LAK on r²SCAN geometries gives an O atom (bonded to 4 In; 2.35 Å from the defect) at an O vacancy (charge 0; the missing O was bonded to 4 In; nearest metals In at 1.9 Å, In at 2.1 Å, In at 2.2 Å, In at 2.4 Å and Zn at 3.5 Å) in amorphous In-Zn-O with In:Zn = 1:1 (remark: such values missed their lab check; a learned potential made the glass; it may ionize in a larger cell) a ¹⁷O quadrupole coupling C_Q (eQV_zz/h) of 2.09 MHz. HSE06 on r²SCAN geometries gives an O atom (bonded to 1 In and 2 Ga at 1.81 to 2.15 Å) in InGaZnO₄ in a low-density amorphous state at 4.75 g/cm³ (melt-quench model no. 1, without defects) (remark: such values missed their lab check; a learned potential made the glass) a ¹⁷O quadrupole coupling C_Q (eQV_zz/h) of 4.76 MHz. r²SCAN with semicore states gives an O atom (bonded to 2 Ga and 2 Zn at 1.89 to 2.17 Å) in amorphous mixed oxide of indium, gallium and zinc in the atomic proportions 1:2:1 (melt-quench model no. 3, without defects) (remark: such values missed their lab check; a learned potential made the glass) a ¹⁷O quadrupole coupling C_Q (eQV_zz/h) of 4.36 MHz. HSE06 on r²SCAN geometries gives an O atom (bonded to 3 Ga; 2.67 Å from the defect) at an O vacancy (charge +2; the missing O was bonded to 1 Ga and 2 Zn; nearest metals Ga at 2.3 Å, Zn at 2.9 Å, Ga at 2.9 Å, Zn at 2.9 Å and Ga at 3.3 Å) in amorphous Ga-Zn-O with Ga:Zn = 5:1 (remark: such values missed their lab check; a learned potential made the glass) a ¹⁷O quadrupole coupling C_Q (eQV_zz/h) of 7.12 MHz. LAK on r²SCAN geometries gives an O atom (bonded to 1 Ga and 2 Zn at 1.86 to 2.06 Å) in amorphous mixed oxide of indium, gallium and zinc in the atomic proportions 1:1:2 (melt-quench model no. 3, without defects) (remark: such values missed their lab check; a learned potential made the glass) a ¹⁷O quadrupole coupling C_Q (eQV_zz/h) of 3.43 MHz. DFT (r2SCAN) gives an O atom (bonded to 1 In and 3 Zn at 1.98 to 2.16 Å) in amorphous mixed oxide of indium, gallium and zinc in the atomic proportions 4:2:3 (melt-quench model no. 4, without defects) (remark: such values missed their lab check; a learned potential made the glass; the sign means little, as η is near 1) a ¹⁷O quadrupole coupling C_Q (eQV_zz/h) of 2.26 MHz and an EFG asymmetry parameter η of 0.97. HSE06 on r²SCAN geometries predicts that an O atom (bonded to 4 Zn; 3.06 Å from the defect) at interstitial H (charge -1; as a hydroxyl; nearest metals Zn at 2.4 Å, Zn at 2.5 Å, Zn at 2.5 Å, Zn at 2.6 Å and Zn at 2.7 Å) in amorphous In-Zn-O with In:Zn = 1:5 (remark: such values missed their lab check; a learned potential made the glass; metals trap two of the electrons, and in HSE06 such forms are almost never as stable as charge +1; includes a lasting rearrangement of the glass) has a ¹⁷O quadrupole coupling C_Q (eQV_zz/h) of 1.03 MHz. HSE06 on r²SCAN geometries gives an O atom (bonded to 2 Ga and 1 Zn; 3.90 Å from the defect) at interstitial H (charge +1; as a hydroxyl; nearest metals Zn at 2.4 Å, Zn at 2.5 Å, Ga at 2.6 Å, Zn at 2.7 Å and In at 2.7 Å) in amorphous mixed oxide of indium, gallium and zinc in the atomic proportions 1:3:2 (remark: such values missed their lab check; a learned potential made the glass) a ¹⁷O quadrupole coupling C_Q (eQV_zz/h) of 5.44 MHz. DFT (r2SCAN) predicts that an O atom (bonded to 1 In, 1 Ga and 2 Zn; 2.85 Å from the defect) at an O vacancy (charge 0; the missing O was bonded to 3 In and 1 Ga; nearest metals Ga at 1.6 Å, In at 1.8 Å, In at 2.4 Å, In at 2.7 Å and In at 3.4 Å) in amorphous mixed oxide of indium, gallium and zinc in the atomic proportions 3:1:1 (remark: such values missed their lab check; a learned potential made the glass) has a ¹⁷O quadrupole coupling C_Q (eQV_zz/h) of -2.43 MHz and an EFG asymmetry parameter η of 0.10. LAK on r²SCAN geometries predicts that an O atom (bonded to 3 In and 1 Zn; 2.62 Å from the defect) at interstitial H (charge -1; as H on metal; nearest metals Zn at 1.7 Å, In at 2.0 Å, Zn at 2.7 Å, In at 2.8 Å and In at 3.2 Å) in amorphous In-Zn oxide (In:Zn = 2:1) (remark: such values missed their lab check; a learned potential made the glass; usually not the lowest form at this charge) has a ¹⁷O quadrupole coupling C_Q (eQV_zz/h) of 0.63 MHz. HSE06 on r²SCAN geometries predicts that an O atom (bonded to 1 In, 2 Ga and 1 Zn; 3.07 Å from the defect) at interstitial H (charge -1; as H on metal; nearest metals Zn at 1.6 Å, In at 2.3 Å, In at 2.6 Å, Ga at 3.4 Å and In at 3.6 Å) in amorphous mixed oxide of indium, gallium and zinc in the atomic proportions 2:2:1 (remark: such values missed their lab check; a learned potential made the glass; usually not the lowest form at this charge) has a ¹⁷O quadrupole coupling C_Q (eQV_zz/h) of 3.27 MHz. LAK on r²SCAN geometries predicts that an O atom (bonded to 3 Ga; 3.04 Å from the defect) at interstitial H (charge +1; as a hydroxyl; nearest metals Ga at 2.3 Å, Ga at 2.6 Å, Ga at 2.7 Å, Ga at 2.8 Å and Ga at 2.9 Å) in amorphous form of Ga₂O₃ (remark: such values missed their lab check; a learned potential made the glass; includes a lasting rearrangement of the glass) has a ¹⁷O quadrupole coupling C_Q (eQV_zz/h) of 5.55 MHz. LAK on r²SCAN geometries gives an O atom (bonded to 2 In and 1 Zn; 3.84 Å from the defect) at an O vacancy holding one H (charge -1; as H on metal; the missing O was bonded to 2 In and 2 Zn; nearest metals In at 2.2 Å, In at 2.2 Å, Zn at 2.5 Å, Zn at 2.9 Å and Zn at 3.0 Å) in amorphous mixed oxide of indium, gallium and zinc in the atomic proportions 2:1:2 (remark: such values missed their lab check; a learned potential made the glass; it may ionize in a larger cell; metals trap two of the electrons, and in HSE06 such forms are almost never as stable as charge +1; includes a lasting rearrangement of the glass) a ¹⁷O quadrupole coupling C_Q (eQV_zz/h) of 3.16 MHz. LAK on r²SCAN geometries gives an O atom (bonded to 1 Ga and 3 Zn; 3.97 Å from the defect) at an O vacancy holding two H (charge 0; as two H on metals; the missing O was bonded to 2 Ga and 2 Zn; nearest metals Ga at 1.9 Å, Zn at 2.3 Å, Zn at 2.7 Å, Zn at 3.0 Å and Ga at 3.0 Å) in amorphous Ga-Zn-O with Ga:Zn = 1:1 (remark: such values missed their lab check; a learned potential made the glass; the sign means little, as η is near 1) a ¹⁷O quadrupole coupling C_Q (eQV_zz/h) of -2.61 MHz. HSE06 on r²SCAN geometries gives an O atom (bonded to 1 In and 3 Zn at 2.00 to 2.10 Å) in amorphous mixed oxide of indium, gallium and zinc in the atomic proportions 3:1:2 (melt-quench model no. 3, without defects) (remark: such values missed their lab check; a learned potential made the glass) a ¹⁷O quadrupole coupling C_Q (eQV_zz/h) of -2.70 MHz. HSE06 on r²SCAN geometries gives an O atom (bonded to 2 In and 2 Zn; 2.81 Å from the defect) at an O vacancy holding two H (charge 0; as two H on metals; the missing O was bonded to 3 In and 1 Zn; nearest metals In at 1.9 Å, In at 2.5 Å, In at 2.5 Å, Zn at 2.6 Å and In at 3.6 Å) in amorphous mixed oxide of indium, gallium and zinc in the atomic proportions 5:1:3 (remark: such values missed their lab check; a learned potential made the glass) a ¹⁷O quadrupole coupling C_Q (eQV_zz/h) of 2.15 MHz. LAK on r²SCAN geometries predicts that an O atom (neighbours Ga at 1.86 Å (which has 4 O), Zn at 2.01 Å (3 O), Zn at 2.05 Å (4 O), Zn at 2.15 Å (4 O); 2.57 Å from the defect) at an O vacancy holding one H (charge -1; as H on metal; the missing O was bonded to 1 Ga and 3 Zn; nearest metals Zn at 1.5 Å, Zn at 1.6 Å, Zn at 1.8 Å, Zn at 2.0 Å and Zn at 3.3 Å) in amorphous Ga-Zn oxide (Ga:Zn = 1:2) (remark: such values missed their lab check; a learned potential made the glass; metals trap two of the electrons, and in HSE06 such forms are almost never as stable as charge +1) has a ¹⁷O quadrupole coupling C_Q (eQV_zz/h) of -2.40 MHz and an EFG asymmetry parameter η of 0.18. LAK on r²SCAN geometries gives an O atom (bonded to 3 In; 3.63 Å from the defect) at an O vacancy (charge 0; the missing O was bonded to 4 In; nearest metals In at 1.7 Å, In at 1.9 Å, In at 2.4 Å, In at 2.7 Å and In at 3.5 Å) in amorphous mixed oxide of indium, gallium and zinc in the atomic proportions 4:1:1 (remark: such values missed their lab check; a learned potential made the glass) a ¹⁷O quadrupole coupling C_Q (eQV_zz/h) of 3.10 MHz. HSE06 on r²SCAN geometries gives an O atom (bonded to 4 Zn; 3.58 Å from the defect) at interstitial H (charge -1; as a hydroxyl; nearest metals Zn at 2.0 Å, Zn at 2.2 Å, Zn at 2.6 Å, In at 2.6 Å and Zn at 2.7 Å) in amorphous In-Zn-O with In:Zn = 1:3 (remark: such values missed their lab check; a learned potential made the glass; it may ionize in a larger cell; metals trap two of the electrons, and in HSE06 such forms are almost never as stable as charge +1) a ¹⁷O quadrupole coupling C_Q (eQV_zz/h) of -1.22 MHz. DFT (r2SCAN) predicts that an O atom (bonded to 4 In; 3.62 Å from the defect) at an O vacancy holding two H (charge 0; as two H on metals; the missing O was bonded to 2 In and 2 Ga; nearest metals Ga at 2.1 Å, In at 2.1 Å, Ga at 2.2 Å, In at 2.5 Å and Ga at 3.3 Å) in amorphous In-Ga oxide (In:Ga = 3:1) (remark: such values missed their lab check; a learned potential made the glass) has a ¹⁷O quadrupole coupling C_Q (eQV_zz/h) of -1.76 MHz and an EFG asymmetry parameter η of 0.83. DFT (r2SCAN) predicts that an O atom (bonded to 2 In and 1 Ga; 3.58 Å from the defect) at an O vacancy holding one H (charge +1; as H on metal; the missing O was bonded to 1 In and 2 Ga; nearest metals Ga at 2.1 Å, Ga at 2.5 Å, In at 3.1 Å, Ga at 3.2 Å and Ga at 3.6 Å) in amorphous In-Ga-O with In:Ga = 2:1 (remark: such values missed their lab check; a learned potential made the glass) has a ¹⁷O quadrupole coupling C_Q (eQV_zz/h) of 4.11 MHz and an EFG asymmetry parameter η of 0.29. HSE06 on r²SCAN geometries gives an O atom (bonded to 2 In and 1 Ga; 3.36 Å from the defect) at interstitial H (charge -1; as a hydroxyl; nearest metals Ga at 2.5 Å, In at 2.5 Å, Ga at 2.5 Å, Ga at 2.8 Å and In at 2.9 Å) in amorphous In-Ga oxide (In:Ga = 1:5) (remark: such values missed their lab check; a learned potential made the glass; metals trap two of the electrons, and in HSE06 such forms are almost never as stable as charge +1) a ¹⁷O quadrupole coupling C_Q (eQV_zz/h) of 5.27 MHz. r²SCAN with semicore states predicts that an O atom (bonded to 4 In at 2.12 to 2.21 Å) in amorphous mixed oxide of indium, gallium and zinc in the atomic proportions 5:1:6 (melt-quench model no. 2, without defects) (remark: such values missed their lab check; a learned potential made the glass) has a ¹⁷O quadrupole coupling C_Q (eQV_zz/h) of 1.81 MHz. HSE06 on r²SCAN geometries predicts that an O atom (bonded to 1 In, 2 Ga and 1 Zn at 1.89 to 2.43 Å) in amorphous In-Ga-Zn oxide (In:Ga:Zn = 1:4:1) (defect-free, quenched sample 2) (remark: such values missed their lab check; a learned potential made the glass) has a ¹⁷O quadrupole coupling C_Q (eQV_zz/h) of 5.27 MHz. HSE06 on r²SCAN geometries gives an O atom (bonded to 1 In and 3 Zn; 3.06 Å from the defect) at an O vacancy holding one H (charge -1; as H on metal; the missing O was bonded to 4 Zn; nearest metals Zn at 1.5 Å, Zn at 1.7 Å, In at 2.1 Å, Zn at 2.7 Å and Zn at 3.3 Å) in amorphous mixed oxide of indium, gallium and zinc in the atomic proportions 1:1:4 (remark: such values missed their lab check; a learned potential made the glass; it may ionize in a larger cell; metals trap two of the electrons, and in HSE06 such forms are almost never as stable as charge +1) a ¹⁷O quadrupole coupling C_Q (eQV_zz/h) of 3.03 MHz. HSE06 on r²SCAN geometries predicts that an O atom (bonded to 3 In; 3.98 Å from the defect) at interstitial H (charge +1; as a hydroxyl; nearest metals In at 2.6 Å, Ga at 2.6 Å, In at 2.7 Å, Ga at 2.8 Å and In at 2.8 Å) in amorphous In-Ga-Zn oxide (In:Ga:Zn = 2:1:1) (remark: such values missed their lab check; a learned potential made the glass) has a ¹⁷O quadrupole coupling C_Q (eQV_zz/h) of -2.97 MHz. DFT (r2SCAN) predicts that an O atom (bonded to 1 In and 2 Ga; to 3 Ga without the defect; 1.90 Å from the defect) at an O vacancy (charge +2; the missing O was bonded to 2 In and 1 Ga; nearest metals In at 2.1 Å, In at 2.4 Å, Ga at 2.6 Å, Ga at 3.6 Å and In at 3.7 Å) in amorphous In-Ga-O with In:Ga = 1:1 (remark: such values missed their lab check; a learned potential made the glass; includes a lasting rearrangement of the glass) has a ¹⁷O quadrupole coupling C_Q (eQV_zz/h) of 5.95 MHz and an EFG asymmetry parameter η of 0.11. r²SCAN with semicore states predicts that an O atom (bonded to 2 Ga and 1 Zn at 1.86 to 1.98 Å) in amorphous mixed oxide of indium, gallium and zinc in the atomic proportions 1:3:6 (melt-quench model no. 4, without defects) (remark: such values missed their lab check; a learned potential made the glass) has a ¹⁷O quadrupole coupling C_Q (eQV_zz/h) of 5.01 MHz. DFT (r2SCAN) predicts that an O atom (bonded to 3 In; 2.54 Å from the defect) at an O vacancy holding two H (charge +2; as one H on metal and a hydroxyl; the missing O was bonded to 4 In; nearest metals In at 2.1 Å, In at 2.5 Å, In at 2.8 Å, In at 2.9 Å and In at 3.5 Å) in amorphous form of In₂O₃ (remark: such values missed their lab check; a learned potential made the glass) has a ¹⁷O quadrupole coupling C_Q (eQV_zz/h) of 4.17 MHz and an EFG asymmetry parameter η of 0.68. HSE06 on r²SCAN geometries gives an O atom (bonded to 4 In; 2.56 Å from the defect) at an O vacancy (charge +2; the missing O was bonded to 4 In; nearest metals In at 2.2 Å, In at 2.5 Å, In at 2.6 Å, In at 2.6 Å and In at 3.7 Å) in amorphous mixed oxide of indium, gallium and zinc in the atomic proportions 10:1:1 (remark: such values missed their lab check; a learned potential made the glass) a ¹⁷O quadrupole coupling C_Q (eQV_zz/h) of -2.81 MHz.